{"formula": "C15 ZrFe2", "xc": "r2SCAN", "first moment of the normalized zirconium partial phonon density of states [cm^-1]": 160, "first moment of the normalized iron partial phonon density of states [cm^-1]": 213}
{"formula": "Ga3PSe3", "sg": "Pmn2_1", "xc": "r2SCAN", "first moment of the normalized gallium partial phonon density of states [cm^-1]": 176, "first moment of the normalized phosphorus partial phonon density of states [cm^-1]": 319, "first moment of the normalized selenium partial phonon density of states [cm^-1]": 149}
{"formula": "SrMgTe2", "sg": "R-3m", "xc": "r²SCAN+rVV10", "first moment of the normalized strontium partial phonon density of states [cm^-1]": 110, "first moment of the normalized magnesium partial phonon density of states [cm^-1]": 159, "first moment of the normalized tellurium partial phonon density of states [cm^-1]": 92}
{"formula": "AgMgRuF6", "sg": "P-31c", "xc": "r2SCAN", "first moment of the normalized silver partial phonon density of states [cm^-1]": 85, "first moment of the normalized magnesium partial phonon density of states [cm^-1]": 325, "first moment of the normalized ruthenium partial phonon density of states [cm^-1]": 240, "first moment of the normalized fluorine partial phonon density of states [cm^-1]": 293}
{"formula": "K2ReH9", "sg": "P-62m", "xc": "r2SCAN", "first moment of the normalized potassium partial phonon density of states [cm^-1]": 107, "first moment of the normalized rhenium partial phonon density of states [cm^-1]": 118, "first moment of the normalized hydrogen partial phonon density of states [cm^-1]": 1158}
{"formula": "B2 ScPt", "xc": "r2SCAN", "first moment of the normalized scandium partial phonon density of states [cm^-1]": 203, "first moment of the normalized platinum partial phonon density of states [cm^-1]": 54}
{"formula": "willemite (Zn2SiO4)", "xc": "r2SCAN", "first moment of the normalized zinc partial phonon density of states [cm^-1]": 191, "first moment of the normalized silicon partial phonon density of states [cm^-1]": 585, "first moment of the normalized oxygen partial phonon density of states [cm^-1]": 501}
{"formula": "Ca2BiZnO5", "sg": "Cmc2_1", "xc": "r2SCAN", "first moment of the normalized calcium partial phonon density of states [cm^-1]": 210, "first moment of the normalized bismuth partial phonon density of states [cm^-1]": 120, "first moment of the normalized zinc partial phonon density of states [cm^-1]": 182, "first moment of the normalized oxygen partial phonon density of states [cm^-1]": 345}